DFT results

* tetragonal Nb4Ta5Zr (space group P4/mmm): r2SCAN meta-GGA ε2^inter(0.5 eV) 119, ε2^inter(0.75 eV) 46, ε2^inter(1 eV) 22, ε2^inter(1.25 eV) 15, ε2^inter(1.5 eV) 12, ε2^inter(2 eV) 10
* triclinic Fe2MgNbO6 (space group P1): r2SCAN+U elastic stiffness constant C45 -1.5 GPa, elastic stiffness constant C46 3.8 GPa, elastic stiffness constant C56 -8.6 GPa
* Y2Fe2CP2 (space group C2/m): r2SCAN meta-GGA elastic stiffness constant C46 2.1 GPa
* monoclinic As4Hf3Ni7 (space group C2/m): r2SCAN meta-GGA Hf 5d PDOS per atom integrated over occupied states 3.2, DOS-weighted average of E − EF over occupied Hf 5d states -3.37 eV, Ni 3d PDOS per atom integrated over occupied states 8.9, DOS-weighted average of E − EF over occupied Ni 3d states -2.29 eV, As 4s PDOS per atom integrated over occupied states 1.5, DOS-weighted average of E − EF over occupied As 4s states -12.97 eV
* TiMo8 (space group I4/mmm): r2SCAN meta-GGA Mo–Mo nearest-neighbor distance 2.69 Å, minimum titanium–molybdenum bond distance d_min 2.75 Å
* monoclinic CaCuSi2 (space group P2_1/m): r2SCAN meta-GGA (remark: metallic, and in good metals electrons carry most of the heat) B/G 1.45, longitudinal wave speed cL 6.58 km s⁻¹, sound velocity vT (shear mode) 3.94 km s⁻¹, average sound velocity 4.36 km s⁻¹, TD 499 K, κL,min 1.2 W/m·K
* hexagonal NiSn (space group P6/mmm): r2SCAN meta-GGA worst-axis ρ0λ 15.5 ×10⁻¹⁶ Ω m²
* monoclinic BrCl6Re (space group C2/c): r2SCAN+rVV10 rhenium electric field gradient (Vzz) 3.40 ×10²¹ V/m², electric field gradient asymmetry η at the rhenium nucleus 0.69, absolute value of the nuclear quadrupole coupling constant of rhenium 159 MHz, max. NQR freq. (Re) 44.3 MHz, bromine electric field gradient (Vzz) 129 ×10²¹ V/m², electric field gradient asymmetry η at the bromine nucleus 0.01